Simulation summary

hybrid DFT (HSE06) gives barium metavanadate (BaV2O6) (space group No. 12) a theoretical energy band gap of 4.46 eV.
G₀W₀@r2SCAN, with spin-orbit coupling where it matters, averaged at 300 K, over all directions predicts that Pb2Al2O5 (space group No. 60) (start: r²SCAN, carriers: holes) has a G₀W₀ mean hole effective mass m_h* of 3.23 m0.